Simulation summary

Formula; Symmetry; Theory; Remark; Enthalpy of formation [eV/atom]; experimental value
trigonal Mo2Nb; P-3m1, #164; r2SCAN+rVV10; doubtful: it includes the strain energy of another functional's geometry; -0.07; -
orthorhombic PdPtGe2; Pmn2_1, #31; DFT (PBEsol); -; -0.52; -
monoclinic Sn2Sb2SeTe4; Cm, #8; DFT (PBE); doubtful: it includes the strain energy of another functional's geometry; -0.14; -
tetragonal CdZn2Sb2P4; P-42m, #111; DFT (r2SCAN); -; 0.17; -
monoclinic MoSnS4; P2_1/m, #11; revPBE; doubtful: it includes the strain energy of another functional's geometry; -0.34; -
hexagonal hafnium ditelluride; P6_3mc, #186; PET-OMat-S (machine-learned potential); doubtful: it includes the strain energy of another functional's geometry; -0.80; -
Cd3SSeTe; Cm; DFT (PBEsol); -; -0.50; -
tetragonal Cu4Ag2RhCo; P4/nmm, #129; PET-OMat-S (machine-learned potential); -; 0.21; -
B2 GaCo; -; DFT (PBE); -; -0.25; formation enthalpy -71 kJ/mol (B2)
monoclinic IrPt3Si4; Cm, #8; DFT (r2SCAN); -; -0.74; -
HZn2PO5; P-1; DFT (PBE); doubtful: it includes the strain energy of another functional's geometry; -1.74; -
monoclinic Nb4As3N; C2, #5; PET-MAD-S 1.6 (machine-learned potential); -; -0.63; -
orthorhombic NbTaHfSr3O9; Amm2, #38; MACE-MPA-0 (machine-learned potential); -; -3.14; -
hexagonal rhenium diboride; -; DFT (PBE); doubtful: it includes the strain energy of another functional's geometry; -0.46; -
cubic indium bismuthide; F-43m, #216; PET-MAD-S 1.6 (machine-learned potential); -; -0.10; -
monoclinic MoVLi2O4; C2/m, #12; DFT (LDA); doubtful: it includes the strain energy of another functional's geometry; -2.47; -